* (001)-oriented CsReN2F2 surface (space group C2/c), 12.2 Å film: PBEsol surface energy σ 0.11 J/m2
* HfZrTi2N4 (space group Pmmm), molybdenum dopant on a zirconium site, 1 in 4: PBEsol unit cell dimension a 3.093 Å, unit-cell parameter b 4.361 Å, length of lattice vector c 6.196 Å, average distance from the dopant site to its 6 nearest neighbors 2.187 Å, relative change in volume per atom -1.323 %